DFT results

NbW2S4Se2 (space group P-3m1) / DFT-HSE06 / DOS within ~0.2 eV of E_F: 0.326 states/eV per atom
trigonal Sn3S4Te2 (space group P-3m1), lattice parameters set to Ti3S4Te2 values / rev-vdW-DF2 / DOS within ~0.2 eV of E_F: 0.406 states/eV per atom
hexagonal ZrAgGa (space group P63/mmc), lattice parameters set to ZrCuGa values / DFT-PBEsol / DOS within ~0.2 eV of E_F: 0.753 states/eV per atom
tetragonal Ir5Al (space group P4/mmm) / MS-B86bl / DOS within ~0.2 eV of E_F: 1.147 states/eV per atom
CaIrGaSn (space group Cmc21), at 1.5 GPa / r²SCAN+SOC / DOS within ~0.2 eV of E_F: 0.440 states/eV per atom
monoclinic Ni3AgPb2Bi (space group Cm), lattice parameters set to Ni3AgSn2Bi values / BLYP / DOS within ~0.2 eV of E_F: 0.543 states/eV per atom
hexagonal MnB2 (space group P6/mmm), lattice parameters set to NbB2 values / DFT-r2SCAN / DOS within ~0.2 eV of E_F: 0.465 states/eV per atom / average electron speed at the Fermi level: 4.224 10⁵ m/s / spin polarisation near the Fermi level: 47.18 % / G_Hill: 69.71 GPa / Young's modulus (Voigt–Reuss–Hill average): 152.8 GPa / second-order elastic constant C11: 297.4 GPa
cubic MnNi7 (space group Im-3m), lattice parameters set to MnFe7 values / DFT-r2SCAN / DOS within ~0.2 eV of E_F: 1.215 states/eV per atom / spin polarisation near the Fermi level: -72.68 % / largest local spin magnetic moment μ_spin: 3.848 Bohr magnetons
tetragonal Ni4IrPdGe2 (space group P-4m2) / rev-vdW-DF2 / DOS within ~0.2 eV of E_F: 0.974 states/eV per atom
monoclinic Fe2PtPd2Ni2 (space group C2/m) / DFT-PBEsol / DOS within ~0.2 eV of E_F: 0.916 states/eV per atom / spin polarisation near the Fermi level: -69.86 % / largest local spin magnetic moment μ_spin: 2.962 Bohr magnetons
cubic CdO (space group Fm-3m), uniaxial strain ε = -3% along [001] / WC+SOC / DOS within ~0.2 eV of E_F: 0.163 states/eV per atom / average electron speed at the Fermi level: 2.358 10⁵ m/s
cubic Ti6Cd2C (space group Fm-3m) / DFT-r2SCAN / DOS within ~0.2 eV of E_F: 1.046 states/eV per atom / spin polarisation near the Fermi level: 33.16 % / largest local spin magnetic moment μ_spin: 0.420 Bohr magnetons
Ti5Li3 (space group P4/mmm) / DFT-r2SCAN / DOS within ~0.2 eV of E_F: 0.816 states/eV per atom / G_Hill: 11.86 GPa / Young's modulus (Voigt–Reuss–Hill average): 32.83 GPa / second-order elastic constant C11: 102.0 GPa / second-order elastic constant C12: 29.44 GPa / second-order elastic constant C13: 26.53 GPa
orthorhombic Au2Al (space group Immm), lattice parameters set to Cd2Al values / DFT-HSE06 / DOS within ~0.2 eV of E_F: 0.305 states/eV per atom / average electron speed at the Fermi level: 11.52 10⁵ m/s
Ga4AlN2Sb3 (space group R3m) / AM05 / DOS within ~0.2 eV of E_F: 0.170 states/eV per atom
orthorhombic Au6Cu2Zn (space group Fmmm) / LDA+SOC / DOS within ~0.2 eV of E_F: 0.324 states/eV per atom